Calculated properties

Q: What does PBEsol give for ordered InSb0.75As0.25 in P-43m, No. 215 (remark: doubtful)?
A: The highest Gamma-point phonon wavenumber of the calculated cell is 187.5 cm-1.

Q: What does PBE+D3(BJ) give for ordered InS0.5Se0.5 in Cm, No. 8?
A: The highest Gamma-point phonon wavenumber of the calculated cell is 282.5 cm-1.

Q: What does MACE-MPA-0+D3(BJ) (machine-learned potential) give for BaSrMn2O6 in P-6m2 (remark: not the ground state)?
A: The highest Gamma-point phonon wavenumber of the calculated cell is 661.7 cm-1.

Q: What does PBEsol give for AlInCs2Br4Cl2 in I4/mmm, No. 139?
A: The highest Gamma-point phonon wavenumber of the calculated cell is 351.6 cm-1.

Q: What does PBE give for a freestanding sheet of Ga5AlTe3Se3?
A: The highest Gamma-point phonon wavenumber of the calculated cell is 369.4 cm-1.

Q: What does r2SCAN give for diamond-cubic Ge?
A: The highest Gamma-point phonon wavenumber of the calculated cell is 296.2 cm-1.

Q: What does PBE give for rock salt ZnO in Fm-3m, No. 225?
A: The highest Gamma-point phonon wavenumber of the calculated cell is 436.2 cm-1.

Task: estimate the r2SCAN result for ordered Ta0.5Nb0.5P in Pc, No. 7.
Answer: highest Gamma-point phonon wavenumber of the calculated cell 404.7 cm-1 and enthalpy of mixing ΔH_mix from the I41md end members NbP and TaP -1.084 meV/atom

Q: What does PBE give for ordered Si0.375Ge0.625 in P-43m, No. 215?
A: The highest Gamma-point phonon wavenumber of the calculated cell is 393.8 cm-1 and the ΔE_mix vs. Fd-3m Si and Fd-3m Ge is 26.36 meV/atom.

Q: What does PBEsol give for PbSnSTe in Cm?
A: The highest Gamma-point phonon wavenumber of the calculated cell is 162.9 cm-1.

Q: What does PET-OMAD-S (machine-learned potential) give for PbSi2C2Sn in Cm?
A: The highest Gamma-point phonon wavenumber of the calculated cell is 812.7 cm-1.

Task: estimate the GFN1-xTB (tight binding) result for ordered Si0.5Ge0.5 in Cmc2_1, No. 36.
Answer: highest Gamma-point phonon wavenumber of the calculated cell 332.9 cm-1 and ΔE_mix vs. P63/mmc Ge and P63/mmc Si -50.12 meV/atom

Task: estimate the MACE-MPA-0 (machine-learned potential) result for Ti2LaKO6 in I-42m, No. 121.
Answer: highest Gamma-point phonon wavenumber of the calculated cell 784.4 cm-1

Q: What does MACE-MPA-0 (machine-learned potential) give for RuTiCaPbO6 in I-4, No. 82?
A: The highest Gamma-point phonon wavenumber of the calculated cell is 717.8 cm-1.

Q: What does PET-MAD-S 1.6 (machine-learned potential) give for zinc blende SiC?
A: The highest Gamma-point phonon wavenumber of the calculated cell is 806.8 cm-1.

Q: What does PBEsol give for Al2Ga2As3P in Pm, No. 6?
A: The highest Gamma-point phonon wavenumber of the calculated cell is 409.6 cm-1 and the enthalpy of mixing ΔH_mix from the Pmn21 end members GaAlAs2 and GaAlP2 is 0.657 meV/atom.

Task: estimate the PBEsol result for sulvanite-type Cu3TaS4 in P-43m.
Answer: highest Gamma-point phonon wavenumber of the calculated cell 414.9 cm-1

Q: What does PET-MAD-S 1.6 (machine-learned potential) give for Al3GaPAs3 in Amm2, No. 38?
A: The highest Gamma-point phonon wavenumber of the calculated cell is 394.4 cm-1.

Task: estimate the r2SCAN result for SnSiGe4N8 in Pm, No. 6.
Answer: highest Gamma-point phonon wavenumber of the calculated cell 957.0 cm-1 and enthalpy of mixing ΔH_mix from the P21/m end members SnGe2N4 and SiGe2N4 50.10 meV/atom

Task: estimate the PBEsol result for ordered Si0.75Ge0.25O2 in P3, No. 143.
Answer: highest Gamma-point phonon wavenumber of the calculated cell 1203 cm-1

Task: estimate the PBE result for AlB3N4 in P-43m, No. 215.
Answer: highest Gamma-point phonon wavenumber of the calculated cell 1015 cm-1 and enthalpy of mixing ΔH_mix from the F-43m end members BN and AlN 302.0 meV/atom

Q: What does MACE-MPA-0 (machine-learned potential) give for NbTa3Se16I2 in F222, No. 22?
A: The highest Gamma-point phonon wavenumber of the calculated cell is 261.4 cm-1 and the enthalpy of mixing ΔH_mix from the I422 end members Ta2Se8I and Nb2Se8I is -1.762 meV/atom.

Task: estimate the PBE result for Si3C5 in P-43m, No. 215.
Answer: highest Gamma-point phonon wavenumber of the calculated cell 882.2 cm-1 and ΔE_mix vs. Fd-3m C and Fd-3m Si 150.0 meV/atom

Task: estimate the GFN1-xTB (tight binding) result for ordered Si0.5Sn0.25Ge0.25 in P31m, No. 157.
Answer: highest Gamma-point phonon wavenumber of the calculated cell 423.4 cm-1 and enthalpy of mixing ΔH_mix from the P-6m2 end members SiGe and SiSn -133.8 meV/atom

Q: What does r2SCAN give for rock-salt PbTe in Fm-3m?
A: The highest Gamma-point phonon wavenumber of the calculated cell is 71.10 cm-1.

Task: estimate the PBE result for Ag3CuNi2 in Amm2, No. 38.
Answer: highest Gamma-point phonon wavenumber of the calculated cell 213.9 cm-1

Q: What does PBEsol give for LaBiPb2 in P4/mmm?
A: The highest Gamma-point phonon wavenumber of the calculated cell is 118.0 cm-1.

Q: What does rigid-ion Morse (force field) give for MnNiTi2O6 in R3 (remark: not the ground state)?
A: The highest Gamma-point phonon wavenumber of the calculated cell is 826.0 cm-1 and the enthalpy of mixing ΔH_mix from the R3c end members MnTiO3 and NiTiO3 is 7.311 meV/atom.

Q: What does MACE-MPA-0 (machine-learned potential) give for BeMg2B2O6 in Pnn2, No. 34?
A: The highest Gamma-point phonon wavenumber of the calculated cell is 1274 cm-1.

Q: What does PW91 give for ordered Zn0.75Cd0.25Te in P-43m, No. 215?
A: The highest Gamma-point phonon wavenumber of the calculated cell is 185.9 cm-1 and the enthalpy of mixing ΔH_mix from the F-43m end members ZnTe and CdTe is 8.454 meV/atom.

Task: estimate the PBEsol result for Mg3SrSe4 in Pm-3m, No. 221.
Answer: highest Gamma-point phonon wavenumber of the calculated cell 245.6 cm-1 and enthalpy of mixing ΔH_mix from the Fm-3m end members MgSe and SrSe 135.3 meV/atom

Task: estimate the GFN1-xTB (tight binding) result for ordered Al0.25Ga0.75P in P-43m, No. 215.
Answer: highest Gamma-point phonon wavenumber of the calculated cell 361.1 cm-1 and enthalpy of mixing ΔH_mix from the F-43m end members AlP and GaP -34.48 meV/atom